Simulation summary

RPBE predicts that N on an interstitial site at the 90° (edge) 1/2⟨110⟩ dislocation in Ni in Fm-3m, cubic (slip vector 1/2⟨110⟩ on (111), line sense along ⟨112⟩, one defect per 8.7 Å of dislocation length) has a distance from N to its nearest atom (at the core) of 1.85 Å, a Löwdin charge of N (at the core) of -0.93 e, a distance of its best site from the core's centre of 4.6 Å and an excess Voronoi volume of its best site in the clean core of 5.3 %. DFT-PBEsol predicts that N_i at the 1/2⟨110⟩ 60° dislocation in Rh in Fm-3m, cubic (slip vector 1/2⟨110⟩ on (111), line sense along ⟨110⟩, one defect per 8.0 Å of dislocation length) has a distance from N to its nearest atom (at the core) of 1.88 Å, a Löwdin charge of N (at the core) of -0.50 e, a distance of its best site from the core's centre of 4.1 Å and an excess Voronoi volume of its best site in the clean core of 5.1 %. DFT-PBEsol gives interstitial N at the 1/2⟨111⟩ screw dislocation in Mo in Im-3m (Burgers vector 1/2⟨111⟩, line along ⟨111⟩, one defect per 8.1 Å of line) a distance from N to its nearest atom (in the bulk) of 1.93 Å and a Löwdin charge of N (in the bulk) of -0.64 e. DFT-PBEsol predicts that N on an interstitial site at the 90° (edge) 1/2⟨110⟩ dislocation in Cu in Fm-3m, cubic (slip vector 1/2⟨110⟩ on (111), line sense along ⟨112⟩, one defect per 8.7 Å of dislocation length) has a distance from N to its nearest atom (at the core) of 1.89 Å, a Löwdin charge of N (at the core) of -1.28 e, a distance of its best site from the core's centre of 5.7 Å and an excess Voronoi volume of its best site in the clean core of 4.5 %. DFT (r2SCAN) predicts that nitrogen interstitial at the I_2 intrinsic stacking fault on the (0001) plane in Zr in P6_3/mmc, hexagonal has a distance from N to its nearest atom (on the lowest site in the fault) of 2.224 Å, a distance from N to its nearest atom (far from the fault) of 2.245 Å and a relaxation volume (far from the fault) of 4.2 Å³. DFT-PBEsol gives N_i at the 1/2⟨110⟩ 60° dislocation in Al in Fm-3m, cubic (slip vector 1/2⟨110⟩ on (111), line sense along ⟨110⟩, one defect per 8.5 Å of dislocation length) a distance from N to its nearest atom (at the core) of 1.88 Å, a Löwdin charge of N (at the core) of -0.92 e, a distance of its best site from the core's centre of 1.9 Å and an excess Voronoi volume of its best site in the clean core of 5.5 %. DFT (r2SCAN) predicts that N substituting for C at the Si-core basal-plane 30° Shockley partial in SiC in P6_3mc, hexagonal (4H polytype, Burgers vector 1/3⟨1-100⟩, line along ⟨11-20⟩, glide plane (0001), core structure: glide set, with its core atoms paired along the line, one defect per 12.3 Å of line) has a distance from N to its nearest atom (at the core, charge +1) of 1.85 Å, a Löwdin charge of N (at the core, charge +1) of -0.87 e, a distance of its best site from the core's centre (charge +1) of 2.3 Å and an excess Voronoi volume of its best site in the clean core (charge +1) of -3.0 %. RPBE predicts that N_i at the pure screw dislocation, b = (1/2)⟨111⟩, in Fe in Im-3m, cubic (1/2⟨111⟩ dislocation, line along ⟨111⟩, one defect every 7.4 Å along the dislocation) has a distance from N to its nearest atom (in the bulk) of 1.77 Å and a Löwdin charge of N (in the bulk) of -0.88 e.